[DFT (r2SCAN)] N3Nb2Ta (#123): wavenumber of the lowest-lying optical phonon at the Brillouin zone centre (negative if imaginary) = 139.3 cm-1
[DFT-PBEsol] In4NP3 (R3m), +1% biaxial strain in the (0001) plane: wavenumber of the lowest-lying optical phonon at the Brillouin zone centre (negative if imaginary) = 40.75 cm-1
[PET-OMAD-S (machine-learned potential)] C2Nb2TaW (#156): wavenumber of the lowest-lying optical phonon at the Brillouin zone centre (negative if imaginary) = 47.45 cm-1
[SevenNet-0 (machine-learned potential)] Pt5W (#189): wavenumber of the lowest-lying optical phonon at the Brillouin zone centre (negative if imaginary) = 58.35 cm-1
[DFT-PBEsol] BiNbO4 (C2/c), +2% biaxial strain in the (001) plane, other dimensions held: wavenumber of the lowest-lying optical phonon at the Brillouin zone centre (negative if imaginary) = 55.71 cm-1
[DFT-PBEsol] Au2Al (P21/m): wavenumber of the lowest-lying optical phonon at the Brillouin zone centre (negative if imaginary) = 51.25 cm-1
[AM05] AgH6MgRh (#216): wavenumber of the lowest-lying optical phonon at the Brillouin zone centre (negative if imaginary) = -306.8 cm-1, mean high-frequency relative permittivity = 6.296, long-wavelength refractive index n∞ averaged over polarisation directions = 2.509, ne − no = 0.000
[DFT (r2SCAN)] F6InNi (#148), under uniaxial strain of +3% in the [0001] direction, other dimensions fixed: wavenumber of the lowest-lying optical phonon at the Brillouin zone centre (negative if imaginary) = 127.2 cm-1
[hybrid DFT (HSE06)] delafossite AgInO2 (R-3m), -2% uniaxial strain along [11-20]: wavenumber of the lowest-lying optical phonon at the Brillouin zone centre (negative if imaginary) = 80.62 cm-1
[DFT-PBEsol] Ba2Br2MgS2 (#139), under biaxial strain of +1% in the (100) plane: wavenumber of the lowest-lying optical phonon at the Brillouin zone centre (negative if imaginary) = 44.76 cm-1, mean high-frequency relative permittivity = 4.418, long-wavelength refractive index n∞ averaged over polarisation directions = 2.102
[r²SCAN+D3(BJ)] CuO3Se (#2) (remark: not the ground state): wavenumber of the lowest-lying optical phonon at the Brillouin zone centre (negative if imaginary) = 89.60 cm-1
[PET-OMat-S (machine-learned potential)] Heusler VNi2Sn (Fm-3m): wavenumber of the lowest-lying optical phonon at the Brillouin zone centre (negative if imaginary) = 111.3 cm-1
[HSE12] LiTi2C (R3m): wavenumber of the lowest-lying optical phonon at the Brillouin zone centre (negative if imaginary) = 105.0 cm-1
[DFT-PBEsol] BeHg4Se5 (#82), (001) plane strained biaxially by +2%, remaining dimensions unchanged: wavenumber of the lowest-lying optical phonon at the Brillouin zone centre (negative if imaginary) = 26.45 cm-1
[DFT (r2SCAN)] IPRb4 (#166): wavenumber of the lowest-lying optical phonon at the Brillouin zone centre (negative if imaginary) = 32.96 cm-1
[DFT (r2SCAN)] AsIn2O8W (#65): wavenumber of the lowest-lying optical phonon at the Brillouin zone centre (negative if imaginary) = -31.36 cm-1
[PET-MAD-S 1.6 (machine-learned potential)] CNVW3 (#44), under biaxial strain of +3% in the (010) plane: wavenumber of the lowest-lying optical phonon at the Brillouin zone centre (negative if imaginary) = 55.63 cm-1
[DFT (r2SCAN)] Cu3AsTe4 (I-42m), +1% uniaxial strain along [100] (remark: metallic, and in good metals electrons carry most of the heat; the lattice part leaves out scattering by electrons, so may be too high): wavenumber of the lowest-lying optical phonon at the Brillouin zone centre (negative if imaginary) = 56.80 cm-1, lattice thermal conductivity at 300 K, averaged over x, y and z = 6.009 W m⁻¹ K⁻¹, lattice contribution to the thermal conductivity normal to the c axis at 300 K = 6.386 W m⁻¹ K⁻¹, c-axis lattice thermal conductivity at 300 K = 5.255 W m⁻¹ K⁻¹, isotropic average of the lattice thermal conductivity tensor at 300 K in the absence of isotopic disorder = 6.104 W m⁻¹ K⁻¹ [expt.: unstrained Cu3AsTe4 (phase not stated): thermal conductivity = 5.9 W/(m K) (300 K)]
[CHGNet 0.3.0 (machine-learned potential)] LaMn2Si2 (#139): wavenumber of the lowest-lying optical phonon at the Brillouin zone centre (negative if imaginary) = 97.32 cm-1
[DFT (r2SCAN)] stannite CdCu2Se4Sn (#121), under biaxial strain of -3.6% in the (100) plane: wavenumber of the lowest-lying optical phonon at the Brillouin zone centre (negative if imaginary) = 38.45 cm-1
[Stillinger-Weber (force field)] CdHgSe4Zn2 (#160): wavenumber of the lowest-lying optical phonon at the Brillouin zone centre (negative if imaginary) = 38.46 cm-1
[N12] HgMg2SSe2 (#156): wavenumber of the lowest-lying optical phonon at the Brillouin zone centre (negative if imaginary) = 35.80 cm-1
[PET-MAD-S 1.6 (machine-learned potential)] RuPtRhAl3 (Amm2): wavenumber of the lowest-lying optical phonon at the Brillouin zone centre (negative if imaginary) = 78.37 cm-1
[DFT (r2SCAN)] Al3Ga3InSb7 (#160): wavenumber of the lowest-lying optical phonon at the Brillouin zone centre (negative if imaginary) = 26.35 cm-1, c-axis lattice thermal conductivity at 300 K = 10.84 W m⁻¹ K⁻¹
[DFT (r2SCAN)] TlSe-type InTe2Tl: wavenumber of the lowest-lying optical phonon at the Brillouin zone centre (negative if imaginary) = 15.15 cm-1
[DFT-PBEsol] Ga4Ge3P4Si (#8): wavenumber of the lowest-lying optical phonon at the Brillouin zone centre (negative if imaginary) = 60.20 cm-1
[rVV10] AsClSe (#12), at a pressure of 4 GPa: wavenumber of the lowest-lying optical phonon at the Brillouin zone centre (negative if imaginary) = 69.72 cm-1
[GFN1-xTB (tight binding)] As2BiGa4P (#82), under biaxial strain of +0.8% in the (110) plane: wavenumber of the lowest-lying optical phonon at the Brillouin zone centre (negative if imaginary) = 48.46 cm-1
[DFT-PBEsol] V2RuNiSn2 (I-42d), on the lattice of Ta2RuNiSn2: wavenumber of the lowest-lying optical phonon at the Brillouin zone centre (negative if imaginary) = 68.99 cm-1
[MACE-MPA-0 (machine-learned potential)] Al2CaO6Ti (#146): wavenumber of the lowest-lying optical phonon at the Brillouin zone centre (negative if imaginary) = 151.0 cm-1
[DFT (LDA)] C3IN (#11): wavenumber of the lowest-lying optical phonon at the Brillouin zone centre (negative if imaginary) = 29.56 cm-1
[rVV10] InGaTe2 (P3m1), +1.2% biaxial strain in the (0001) plane: wavenumber of the lowest-lying optical phonon at the Brillouin zone centre (negative if imaginary) = 18.52 cm-1